Calculated properties

Formula	Symmetry	Functional	Resistivity times mean free path, ρλ (in the basal plane) [10⁻¹⁶ Ω m²]	Resistivity times mean free path, ρλ (along c) [10⁻¹⁶ Ω m²]
tetragonal Au2PtZn	P4/mmm	r2SCAN	15.60	34.80